We ran HSE06 ΔSCF on r2SCAN+rVV10 geometries on an F atom (in CHF2; bonded to C; one of 2 alike) of reacted CF2 (turned into CHF2 (with H from the slab, on C)) on α-cristobalite SiO2(101) with 2.4 OSiMe3 and 2.4 OH per nm² (coverage 0.61 per nm²) (remark: not checked against measurements; one of several forms of this termination; other products may be lower) and found that its F 1s CLS vs. C-bonded F in gas-phase CF2 is -3.31 eV.
When a single Mo adatom on Ta(110) with Al in a quarter of its top layer is calculated with RPBE (remark: not checked against measurements; the added element's arrangement is assumed), the adatom migration barrier for hopping in the most favorable direction is 1.266 eV and the adatom–substrate atom exchange barrier is 1.429 eV.
When the gas-phase ion-pair formation e⁻ + SnH3F → SnH2F⁺ + H⁻ + e⁻ is calculated with PBE0-D3(BJ)//ωB97X-D3(BJ) (remark: not checked against measurements), the thermodynamic threshold (T = 0 K) is 10.56 eV.
We ran LDA on r2SCAN+rVV10 geometries on B in place of Ga paired with Sc in place of Ga at the 180° domain wall on (10-10) in wurtzite GaN (the zigzag inversion boundary IDB*, charge 0, defect at (0.333, 0.667, 0) and (-0.333, 0.333, -0.5) of the non-polar parent's cell, one defect per 99 Å² of wall, wall moving held flat) (remark: not checked against measurements) and found that its overall activation energy for the domain wall to cross the defect, easier direction is 3.665 eV, its overall activation energy for the domain wall to cross the defect, harder direction is 3.741 eV and its domain-wall propagation barrier in the absence of the defect, at equal wall area is 3.459 eV.
When the band of the Si-N stretch of NH bonded to Hf and Si (mixed with the motion of the slab's own bonds; one mode per cell) at the reacting site after the step N-H* + Hf(MeCp)2Me(OMe) → N-Hf(MeCp)2(OMe)* + CH4 on β-Si3N4(0001) (NH2: 6.0 nm⁻², NH: 6.0 nm⁻²) (simulation cell of 1.5 nm²) is calculated with r2SCAN+rVV10 (remark: such values missed their lab check in r2SCAN+rVV10; the product may have lower forms), the harmonic frequency ω is 878 cm⁻¹.
When a Mn atom occupying a Si lattice site in 4H-silicon carbide (4H polytype, charge 0, spin 3/2, on the hexagonal site of Si, about C3v symmetry, nucleus: C with 4 Si at 1.88 to 1.89 Å, 4.77 Å from the atom with the most spin, mean of 3 alike) is calculated with r2SCAN on HSE06 geometries (remark: may be spin-contaminated; in a test radical the isotropic part was over 25% off the all-electron value), the ¹³C Fermi contact term a is 2.83 MHz and the ¹³C anisotropic hyperfine parameter b (A∥ = a + 2b) is 0.32 MHz.
When a pair made of a substitutional In atom and a Si interstitial in diamond cubic silicon in Fd-3m, #227 (charge 0, spin 1/2, about Cs symmetry, nucleus: Si with 4 Si at 2.36 to 2.37 Å, 4.35 Å from the atom with the most spin, mean of 2 alike) is calculated with DFT-HSE06 (remark: probably depends on the cell's size; the isotropic part lacks core polarization), the ²⁹Si A-tensor principal component of least magnitude is -58.1 MHz, the ²⁹Si A-tensor principal component of second-largest magnitude is -58.2 MHz and the largest-magnitude principal component of A(²⁹Si) is -61.2 MHz.
We ran RPBE//rev-vdW-DF2 on H2O adsorbed on Mo(321) (remark: the same calculation in rev-vdW-DF2 missed its lab check on binding energies) and found that its free energy of adsorption with harmonic vibrational contributions at 200 °C and 10 Pa is 0.62 eV, its free energy of adsorption with harmonic vibrational contributions at 300 °C and 10 Pa is 0.83 eV and its free energy of adsorption with harmonic vibrational contributions at 400 °C and 10 Pa is 1.04 eV.
When the MoO2NCl adsorbate on the mixed molybdenum/nitrogen termination of beta-Mo2N(001) is calculated with rev-vdW-DF2, the d_Mo–O of the adsorbed species is 1.97 angstrom.
When the reaction Si-N + H2O → Si-OH + H-N of one molecule with one Si-N bond in amorphous SiN:H containing 20 at.% hydrogen (modeled as Si44N62H26) (at one 1.79 Å bond picked for a low transition state and for a low product, with the attacked Si bonded to 1 H and 3 N, and the leaving N to 1 H and 2 Si at angles of 109° and 136° to the bond, with the molecule beside it, before it reacts) is calculated with r2SCAN+rVV10 (remark: the glass is a bond-switching model), the Si–N distance (attacked atom to leaving atom) is 1.77 angstrom, the Si–O_mol distance at the attacked Si is 3.30 angstrom, the distance d(O–H) between the molecule's O and the H being transferred is 0.98 angstrom and the distance between the leaving N and the transferred H is 2.96 angstrom.
We ran r2SCAN+rVV10 on zinc blende Al0.75Sc0.25N with Ga on 16.7% of the cation sites (stress-free, one quasi-random Al28Sc12Ga8N48 cell) (remark: not checked against measurements) and found that its energy relative to the wurtzite phase is 89.8 meV per formula unit.
We ran TASK on r2SCAN+rVV10 geometries on a metal-ferroelectric-metal stack of (001)-oriented P4mm PbTiO3 and Pt(001) electrodes at zero bias (17 cation planes thick, ending in TiO2, fcc Pt strained to fit the film, abrupt single-domain model, with Hf in place of all the outermost cations at its top interface, polarized toward the top interface) (remark: not checked against measurements) and found that its change in electron barrier height at the top interface relative to the stoichiometric interface is 1.47 eV.
When a C atom (in C4F2; bonded to F and 2 C) of reacted hexafluorobutadiene (split into C4F2 (on N and Ta) and 4 × F (on Ta)) on bare cubic TaN(100), distorted (coverage 0.65 per nm²) is calculated with r2SCAN ΔSCF on r2SCAN+rVV10 geometries (remark: not checked against measurements; the thin slab distorts; the surface is metastable, as it has a lower form; the slab is probably too thin, so it may be 0.4 eV off; other products may be lower), the core-level C 1s binding-energy shift (relative to C bonded to 2 C and F in gaseous C4F6, after adding the adsorbate-free surface's work function) is -4.79 eV, the initial-state part of the C 1s shift (relative to C bonded to 2 C and F in gaseous C4F6, after adding the adsorbate-free surface's work function) is -0.69 eV and the final-state (screening) part of the C 1s shift (relative to C bonded to 2 C and F in gaseous C4F6, after adding the adsorbate-free surface's work function) is -4.10 eV.
When the gas-phase reaction Mn(iPr-amd)2 + H2O → Mn(OH)(iPr-amd) + HiPr-amd (iPr-amd: N,N'-diisopropylacetamidinato) is calculated with ωB97M(2)//PBE0-D3(BJ) (remark: not checked against measurements), the reaction enthalpy change, ΔH_rxn (298 K) is 56.4 kJ mol⁻¹.
When the manganese–osmium neutral-atom pair in isolation (lowest state found, impact parameter b = 0, vs. Ecm) is calculated with scalar-relativistic LDA (remark: not checked against measurements; lacks spin-orbit coupling, which matters here), the minimum internuclear distance at a collision energy of 1 eV is 1.530 angstrom, the minimum internuclear distance at a collision energy of 3 eV is 1.487 angstrom, the minimum internuclear distance at a collision energy of 10 eV is 1.387 angstrom, the minimum internuclear distance at a collision energy of 30 eV is 1.243 angstrom and the minimum internuclear distance at a collision energy of 100 eV is 1.043 angstrom.
We ran DD-RSH-CAM on a Cu atom occupying a Hf lattice site in baddeleyite-type hafnium oxide and found that its shortest Cu–O separation, defect charge +3 is 1.75 angstrom, its off-center displacement of Cu (charge state +3) is 0.90 angstrom, its shortest Cu–O separation, defect charge +1 is 1.90 angstrom, its off-center displacement of Cu (charge state +1) is 0.61 angstrom, its shortest Cu–O separation, defect charge -2 is 1.90 angstrom and its off-center displacement of Cu (charge state -2) is 0.63 angstrom.
When tetrakis(dimethylamido)titanium adsorbed on a full inhibitor layer of bis(dimethylamino)dimethylsilane (bound by SiMe2(NMe2)2 + H* → SiC4H12N* + C2H7N; 2.0 per nm²) on amorphous TiO2 with 4.1 OH per 100 Å² of surface (supercell area of 1.46 nm²) is calculated with transition-state theory on r2SCAN+rVV10 (remark: not checked against measurements; one patch of a glass that a learned potential made; with estimated vibrations), the activation energy of non-dissociative desorption at 250 °C (Arrhenius) is 0.76 eV, the log10 of the desorption prefactor of the molecularly adsorbed species in s⁻¹ at 250 °C is 18.8, the base-10 logarithm of the rate constant for desorption of the intact molecule in s⁻¹ at 150 °C is 9.8, the base-10 logarithm of the rate constant for desorption of the intact molecule in s⁻¹ at 250 °C is 11.5 and the base-10 logarithm of the rate constant for desorption of the intact molecule in s⁻¹ at 350 °C is 12.7.
When a Te atom occupying a P lattice site in zinc-blende indium phosphide (charge state +1, free-carrier scattering neglected, defect concentration 1 × 10²⁰ cm⁻³) is calculated with r2SCAN + T-matrix and Boltzmann transport (remark: this method missed its lab check on dopants that give free carriers; the defect's scattering is probably a little low), the κph at 300 K for a 20 nm phonon-boundary scattering length is 3.92 W/(m K), the κph at 300 K for a 100 nm phonon-boundary scattering length is 8.59 W/(m K) and the κph at 300 K for a 1000 nm phonon-boundary scattering length is 15.9 W/(m K).
We ran RPBE//rev-vdW-DF2 on the reaction H2* → 2 H* on Ru(0001) precovered with 1.3 dmbd per nm² (1.59 nm² cell, dmbd: 2,3-dimethylbutadiene) (remark: the top lies below the separated reactants or products) and found that its activation barrier relative to the adsorbed reactant is -0.02 eV, its reverse activation energy relative to the separately adsorbed products is 0.75 eV and its saddle-point energy with respect to the gaseous reactant is -0.22 eV.
When the gas-phase reaction BHBr2 → BHBr + Br is calculated with ωB97M-V//PBE0-D3(BJ) (remark: not checked against measurements), the bond dissociation enthalpy at 298 K is 427.5 kJ mol⁻¹, the reaction free energy at 298 K and 1 bar is 387 kJ mol⁻¹, the reaction free energy at 500 K and 1 bar is 360 kJ mol⁻¹ and the reaction free energy at 700 K and 1 bar is 332 kJ mol⁻¹.
We ran LDA + Landauer transport on the Σ41 (540)[001] symmetric tilt grain boundary in CsCl-type RuAl (remark: the same calculation in r2SCAN missed its lab check on pure metals' clean boundaries; a lower structure may exist; may depend on the cell's size; its magnetic state is unsure) and found that its Sharvin-corrected specific resistance is 0.541 fΩ m², its R̄ is 42.5 % and its ballistic Landauer conductance per unit area is 0.7847 ×10¹⁵ S/m².
When a Ga atom (bonded to 4 O at 1.80 to 1.88 Å) (the higher in coupling of 2 such) in a-InGaZnO (In:Ga:Zn = 10:1:1) (non-defective cell, melt-quench realization 4) is calculated with DFT-r2SCAN (remark: such values missed their lab check; a learned potential made the glass), the NQCC C_Q for Ga-71 is 18.9 MHz and the asymmetry parameter η of the electric field gradient tensor is 0.88.
We ran PBEsol on HSE06 geometries on an Al-site vacancy in theta-alumina in C2/m, #12 (charge -2, spin 1/2, on the Al site with 4 O at a mean 1.77 Å, about Cs symmetry, nucleus: O with 2 Al at 1.89 to 1.90 Å, with the most spin) and found that its ¹⁷O isotropic hyperfine coupling constant is -28.7 MHz, its b(¹⁷O) in A∥ = a + 2b is -106 MHz, its eQV_zz/h at the ¹⁷O nucleus is -11.7 MHz and its N↑ − N↓ in the atom's Voronoi cell is 0.719 electrons.
We ran DFT-r2SCAN on an O atom (neighbours Ga at 1.97 Å (which has 5 O), Zn at 2.11 Å (5 O), In at 2.16 Å (5 O), In at 2.33 Å (4 O); 3.54 Å from the defect) at an O vacancy (charge 0; the missing O was bonded to 2 In, 1 Ga and 1 Zn; nearest metals In at 1.9 Å, Zn at 2.0 Å, Ga at 2.0 Å, In at 2.1 Å and Zn at 3.3 Å) in glassy InGaZnO4 (remark: such values missed their lab check; a learned potential made the glass) and found that its NQCC C_Q for ¹⁷O is 2.87 MHz and its asymmetry parameter η of the electric field gradient tensor is 0.65.